Calculated properties

When Hf3C2N (space group I4/mmm) is calculated with PET-OMAD-S (machine-learned potential), the B_0 is 242 GPa. When Cd4 Cu1 (space group I4/mmm) is calculated with PET-OMat-S (machine-learned potential), the B_0 is 52 GPa. When As1 In3 N1 P1 (space group P3m1) is calculated with PBEsol, the B_0 is 72 GPa. We ran MACE-MPA-0 (machine-learned potential) on Ag2 S1 Se2 Te1 Y2 (space group Cm) and found that its B_0 is 49 GPa. We ran PBEsol on TiHfGa6 (space group P4/mmm) and found that its B_0 is 107 GPa. We ran PET-OMAD-S (machine-learned potential) on Mo5 Nb3 (space group Im-3m) and found that its B_0 is 217 GPa. When In1 N4 Sc2 Y1 (space group I4/mmm) is calculated with PET-MAD-S 1.6 (machine-learned potential), the B_0 is 182 GPa. We ran PET-OMat-S (machine-learned potential) on Pt1 Ru1 Y2 Zn1 (space group Imm2) and found that its B_0 is 108 GPa. We ran SevenNet-0 (machine-learned potential) on Nb2 Ni1 Si2 (space group Immm) and found that its B_0 is 196 GPa. When Hf1 S3 Sn1 Te1 (space group P3m1) is calculated with rVV10, the B_0 is 34 GPa. We ran LDA on Rb2SrCdAs2 (space group P-4m2) and found that its B_0 is 28 GPa. We ran PET-OMAD-S (machine-learned potential) on As3 In4 Sb1 (space group Pm-3m) and found that its B_0 is 58 GPa.